Calculated properties

r2SCAN+rVV10 predicts that antipolar orthorhombic (Pbca) HfO<sub>2</sub> doped with 6.25 cat.% Mg, charge-compensated by oxygen vacancies on 3.12% of the O sites (polar-phase (111) in-plane lattice, ε<sub>∥</sub> = 0%, this phase in its lowest-energy epitaxial orientation, single quasirandom Hf<sub>30</sub>Mg<sub>2</sub>O<sub>62</sub> supercell) has a volume per cation of 33.03 Å^3 and a σ<sub>∥</sub> (mean in-plane stress, tensile positive) of 2.2 GPa.
DFT (r2SCAN) predicts that an O vacancy holding one H in amorphous In-Hf oxide (In:Hf = 5:1) (charge -1, with H bonded to In at 1.88 Å, Hf at 2.42 Å, and 2.63 Å from the nearest O) (remark: a learned potential made the glass; this method's wavenumbers just missed their lab check) has a highest harmonic vibrational frequency of H of 1210 1/cm and a Bader charge of the hydrogen atom of -0.53 e.
LAK on r2SCAN geometries predicts that an O atom (bonded to 4 In; 2.75 Å from the defect) at interstitial H (charge -1; as H on metal; nearest metals In at 1.9 Å, In at 2.1 Å, In at 2.9 Å, In at 3.3 Å and In at 3.4 Å) in amorphous form of In<sub>2</sub>O<sub>3</sub> (remark: such values missed their lab check; a learned potential made the glass; usually not the lowest form at this charge) has a NQCC C_Q for ¹⁷O of 1.92 MHz.
DFT (r2SCAN) gives a Zn atom (with a share of the trapped electrons; neighbours O at 2.01, 2.02 and 2.05 Å; nearest metal In at 2.70 Å; 1.18 Å from the defect) at an O vacancy (charge 0; the missing O was bonded to 2 In and 1 Zn; nearest metals Zn at 1.2 Å, In at 1.9 Å, In at 2.1 Å, Zn at 3.2 Å and Zn at 3.4 Å) in amorphous ternary oxide containing indium and zinc in a mole ratio of 1 to 3 (remark: not checked against measurements; a learned potential made the glass; with the core hole its sign may differ) an initial-state zinc 1s core-electron binding energy minus its mean value in the film without defects of 1.20 eV and a Zn 1s binding energy shift in the initial-state approximation, relative to the same atom without the defect of 1.16 eV.
DFT (LDA) gives a periodic (001) heterostructure of alternating BaTiO<sub>3</sub> and BaZrO<sub>3</sub> perovskite layers (1/1 SL, zero-stress cell, space group 26 (Pmc2₁), pseudocubic frame, a ≤ b) (remark: the same calculation in PBEsol on the r2SCAN+rVV10 structure missed its lab check) an optical dielectric constant along the a axis of 5.20, an ε<sub>∞</sub> along b of 5.20 and an optical-frequency dielectric constant for E ∥ c of 5.45.
r2SCAN-D4/SMD//B3LYP-D4 with 12 explicit outer waters gives the binding of C<sub>3</sub>H<sub>2</sub>O<sub>4</sub>²⁻ to [Cd(C<sub>3</sub>H<sub>2</sub>O<sub>4</sub>)(H<sub>2</sub>O)<sub>6</sub>] in water to give [Cd(C<sub>3</sub>H<sub>2</sub>O<sub>4</sub>)<sub>2</sub>(H<sub>2</sub>O)<sub>3</sub>]²⁻ and 3 H<sub>2</sub>O (ligand, in any protonation state: malonate) (remark: the same calculation in ωB97M-V/SMD missed its lab check; the method's mean absolute error on like measurements is 2.9 log units; a structure keeps a stray imaginary mode) a log K for binding at 25 °C of 0.4.
r2SCAN ΔSCF predicts that an O atom (bonded to 4 Hf at 2.03 to 2.81 Å; 3.4 Å from the defect's centre; 4.5 Å into the amorphous HfO2 from the electrode's outer plane) at N on O's site (1.6 Å into the amorphous HfO2 from the electrode's outer plane) in a stack of amorphous HfO<sub>2</sub> layer between (001)-oriented Ti<sub>3</sub>AlC electrodes (remark: atoms' shifts narrowly missed their lab check; one small model of the interface; the stack's own moments are left out; the shift's zero is unsure by a few tenths of an eV) has a shift in the oxygen 1s core-electron binding energy from its mean between 3 and 5.5 Å from the metal in defect-free amorphous HfO<sub>2</sub> of -0.49 eV.
RPBE//rev-vdW-DF2 gives the elementary step N<sub>2</sub>H<sub>4</sub>* → NH<sub>2</sub>NH* + H* on the Ru(10-15) surface precovered by 1.2 chd nm⁻² (1.69 nm² cell, chd: 1,3-cyclohexadiene) (remark: not checked against measurements) a ΔE<sub>rxn</sub> (species adsorbed separately) of -0.58 eV.